Compound, Space group, System, Theory, Remark, ΔE_sub [eV]
trigonal In3 P2 Sb1, P3m1, "substitutional Se on the Sb site, 1 of 4 replaced", DFT (PBEsol), doubtful, -0.66
Ta2NbN3, Amm2, "C substituting for N (next to 2 Nb and 4 Ta), 1 in 15", MACE-MPA-0 (machine-learned potential), -, 1.91
orthorhombic Hf1 Pd1 Si1, Pnma, "substitutional Ga on the Si site, 1 of 8 replaced", rev-vdW-DF2, doubtful: it includes the strain energy of another functional's geometry, 0.70
GeSSe, -, "I substituting for S in a sheet, 1 in 12", DFT (PBEsol), doubtful, -0.58
Ti2ZrCN2, I4mm, "P substituting for N (next to 2 Ti and 4 Zr), 1 in 10", DFT-LDA, doubtful: it includes the strain energy of another functional's geometry, 5.09
cubic Fe2 Ta1, Fd-3m, "substitutional vanadium on the Ta site, 1 of 8 replaced", DFT (PBE), doubtful: it includes the strain energy of another functional's geometry, 0.57
tetragonal Li1 Sb1, P4/mmm, "substitutional Au on the Li site, 1 of 16 replaced", rev-vdW-DF2, doubtful, 1.49
Pt3PdGeSi3, Pm, "Sb substituting for Si (next to 1 Pd, 5 Pt and 2 Si), 1 in 12", r2SCAN meta-GGA, doubtful: it includes the strain energy of another functional's geometry, 1.17
rhombohedral ordered ZnS0.5Te0.5, R3m, "substitutional Al on the Zn site (next to 3 S and 1 Te), 1 of 14 replaced", PET-OMat-S (machine-learned potential), -, 0.41
SrAl2Si2, P-3m1, "K substituting for Sr, 1 in 6", DFT (PBE), -, 1.62
rhombohedral Au1 Mg5, R32, "substitutional Ag on the Au site, 1 of 4 replaced", DFT (PBE), doubtful: it includes the strain energy of another functional's geometry, 0.80
orthorhombic Ag1 In1 S2, Fdd2, "substitutional Pb on the Ag site, doped at 1 in 8, biaxially strained by -1% in the (110) plane", DFT (PBEsol), -, 0.94
3C-SiC, F-43m, "P substituting for Si, 1 in 16", PET-OMAD-S (machine-learned potential), -, 0.60
zinc-blende GaN, F-43m, "C substituting for N, 1 in 16", DFT-LDA, doubtful, 4.08
CoNiSi4, R-3m, "Ru substituting for Co, 1 in 4", r2SCAN meta-GGA, doubtful: it includes the strain energy of another functional's geometry, 0.74
monoclinic ordered Mg0.75Zn0.25O, C2/m, "substitutional Au on the Zn site, 1 of 4 replaced", MACE-MPA-0 (machine-learned potential), -, 4.56